Computed values

Task: estimate the MS0 result for a (100)-oriented orthorhombic TaIr5 surface (Cmmm, no. 65) (film thickness 3.9 Å) (remark: doubtful: it includes the strain energy of another functional's geometry).
Answer: surface energy γ 3.46 J/m2

Task: estimate the r²SCAN result for a (11-20)-oriented trigonal KCdSbCl6 surface (P312, no. 149) (film thickness 6.8 Å).
Answer: surface energy γ 0.12 J/m2